bare Pt(100), recoil ejection of Pt from the surface, kick along the outward normal to the Pt atom, which has 8 Pt-Pt bonds to the surface and is outermost, 1.23 nm² cell at 0 K by r2SCAN molecular dynamics (remark: this method missed its lab check on differences between elements' cohesive energies; from the kinematics of one elastic head-on hit from behind, so not a sputtering threshold) -> minimum He projectile energy E_min for the threshold recoil 90.2 eV, minimum Ne projectile energy E_min for the threshold recoil 20.9 eV, minimum Ar projectile energy E_min for the threshold recoil 12.6 eV, minimum Kr projectile energy E_min for the threshold recoil 8.45 eV, minimum Xe projectile energy E_min for the threshold recoil 7.39 eV, electron energy at which the maximum energy transfer T_max equals the threshold recoil energy 441 keV
(110)-oriented molybdenum with 14.3 × 10¹⁴ sulfur atoms/cm² added to its bare surface, recoil ejection of S from the surface, topmost S, bonded to 1 surface Mo atom, initial velocity along the outward normal, 0.84 nm² supercell, T = 0 K by r2SCAN molecular dynamics (remark: this method missed its lab check on differences between elements' cohesive energies; from the kinematics of one elastic head-on hit from behind, so not a sputtering threshold) -> minimum He projectile energy E_min for the threshold recoil 15.4 eV, minimum Ne projectile energy E_min for the threshold recoil 6.40 eV, minimum Ar projectile energy E_min for the threshold recoil 6.14 eV, minimum Kr projectile energy E_min for the threshold recoil 7.58 eV, minimum Xe projectile energy E_min for the threshold recoil 9.62 eV, electron energy at which the maximum energy transfer T_max equals the threshold recoil energy 82.1 keV
initially bare Ge(100), with buckled dimers (p(2×2)), then modified (added F: 6.3 per nm²), recoil ejection of F from the surface, kick along the outward normal to the F atom, which has 1 F-Ge bond to the surface and is outermost, 1.28 nm² cell at 0 K by r2SCAN molecular dynamics (remark: this method missed its lab check on differences between elements' cohesive energies; from the kinematics of one elastic head-on hit from behind, so not a sputtering threshold) -> minimum He projectile energy E_min for the threshold recoil 8.85 eV, minimum Ne projectile energy E_min for the threshold recoil 5.09 eV, minimum Ar projectile energy E_min for the threshold recoil 5.83 eV, minimum Kr projectile energy E_min for the threshold recoil 8.45 eV, minimum Xe projectile energy E_min for the threshold recoil 11.5 eV, electron energy at which the maximum energy transfer T_max equals the threshold recoil energy 42.3 keV
amorphous SiO2 with 1.4 free OH per nm², recoil ejection of Si from the surface, kick along the outward normal to the Si atom, which has 4 Si-O bonds to the surface and lies 1.27 Å below the highest atom, 1.45 nm² cell at 0 K by r2SCAN molecular dynamics (remark: not checked against measurements; a learned potential made the glass; from the kinematics of one elastic head-on hit from behind, so not a sputtering threshold) -> minimum He projectile energy E_min for the threshold recoil 52.3 eV, minimum Ne projectile energy E_min for the threshold recoil 23.4 eV, minimum Ar projectile energy E_min for the threshold recoil 23.5 eV, minimum Kr projectile energy E_min for the threshold recoil 30.3 eV, minimum Xe projectile energy E_min for the threshold recoil 39.3 eV, electron energy at which the maximum energy transfer T_max equals the threshold recoil energy 237 keV
clean In0.5Ga0.5As(110) surface, recoil ejection of As from the surface, kick 25° from the outward normal at a random open azimuth to the As atom, which has 2 As-In and 1 As-Ga bonds to the surface and is outermost, 1.46 nm² cell at 0 K by r2SCAN molecular dynamics (remark: not checked against measurements; from the kinematics of one elastic head-on hit from behind, so not a sputtering threshold) -> minimum He projectile energy E_min for the threshold recoil 39.3 eV, minimum Ne projectile energy E_min for the threshold recoil 11.3 eV, minimum Ar projectile energy E_min for the threshold recoil 8.33 eV, minimum Kr projectile energy E_min for the threshold recoil 7.58 eV, minimum Xe projectile energy E_min for the threshold recoil 8.17 eV, electron energy at which the maximum energy transfer T_max equals the threshold recoil energy 214 keV
amorphous HfO2 slab, bare before O was replaced by 2 Cl at 0.8 per nm², recoil ejection of Hf from the surface, Hf pushed directly away from the surface along its normal, 5 Hf-O and 1 Hf-Cl bonds holding it, 1.50 Å beneath the uppermost atom, 1.19 nm² cell at 0 K by r2SCAN molecular dynamics (remark: not checked against measurements; may be off, as the trajectory didn't conserve energy well; it passes close to another atom; a learned potential made the glass; from the kinematics of one elastic head-on hit from behind, so not a sputtering threshold) -> minimum He projectile energy E_min for the threshold recoil 217 eV, minimum Ne projectile energy E_min for the threshold recoil 51.0 eV, minimum Ar projectile energy E_min for the threshold recoil 31.2 eV, minimum Kr projectile energy E_min for the threshold recoil 21.4 eV, minimum Xe projectile energy E_min for the threshold recoil 19.1 eV, electron energy at which the maximum energy transfer T_max equals the threshold recoil energy 834 keV
(110)-oriented copper with 16.7 × 10¹⁴ nitrogen atoms/cm² added to its bare surface, recoil ejection of N from the surface, N sitting 0.05 Å below the top atom, 4-fold coordinated to substrate Cu, kicked straight out along the normal, lateral cell area 0.72 nm², 0 K by r2SCAN molecular dynamics (remark: this method missed its lab check on differences between elements' cohesive energies; from the kinematics of one elastic head-on hit from behind, so not a sputtering threshold) -> minimum He projectile energy E_min for the threshold recoil 8.66 eV, minimum Ne projectile energy E_min for the threshold recoil 6.19 eV, minimum Ar projectile energy E_min for the threshold recoil 7.79 eV, minimum Kr projectile energy E_min for the threshold recoil 12.2 eV, minimum Xe projectile energy E_min for the threshold recoil 17.2 eV, electron energy at which the maximum energy transfer T_max equals the threshold recoil energy 36.9 keV
(110)-oriented tungsten with 14.2 × 10¹⁴ chlorine atoms/cm² added to its bare surface, recoil ejection of Cl from the surface, topmost Cl, bonded to 1 surface W atom, initial velocity along the outward normal, 0.85 nm² supercell, T = 0 K by r2SCAN molecular dynamics (remark: this method missed its lab check on differences between elements' cohesive energies; from the kinematics of one elastic head-on hit from behind, so not a sputtering threshold) -> minimum He projectile energy E_min for the threshold recoil 12.4 eV, minimum Ne projectile energy E_min for the threshold recoil 4.89 eV, minimum Ar projectile energy E_min for the threshold recoil 4.54 eV, minimum Kr projectile energy E_min for the threshold recoil 5.41 eV, minimum Xe projectile energy E_min for the threshold recoil 6.75 eV, electron energy at which the maximum energy transfer T_max equals the threshold recoil energy 68.5 keV
fluorinated α-Al2O3(0001) slab with 15.3 nm⁻² bridging F, recoil ejection of F from the surface, recoil of the topmost F atom (2 F-Al bonds to the surface) at 25° to the outward normal, random open azimuth, 1.37 nm² supercell at 0 K by r2SCAN molecular dynamics (remark: not checked against measurements; from the kinematics of one elastic head-on hit from behind, so not a sputtering threshold) -> minimum He projectile energy E_min for the threshold recoil 16.1 eV, minimum Ne projectile energy E_min for the threshold recoil 9.28 eV, minimum Ar projectile energy E_min for the threshold recoil 10.6 eV, minimum Kr projectile energy E_min for the threshold recoil 15.4 eV, minimum Xe projectile energy E_min for the threshold recoil 21.0 eV, electron energy at which the maximum energy transfer T_max equals the threshold recoil energy 74.8 keV